DFT results

[BEEF-vdW] L21 Co2FeAl, substitutional Zn impurity at the Co site (Zn_Co), 1 in 16: density of states within about 0.4 eV of the Fermi level = 0.453 states/eV per atom, spin polarisation near the Fermi level = -12.10 %, largest spin moment on one atom = 2.762 μB
[HSE03] orthorhombic ordered Hf0.25Zr0.5Ti0.25Si2 in #38: density of states within about 0.4 eV of the Fermi level = 0.249 states/eV per atom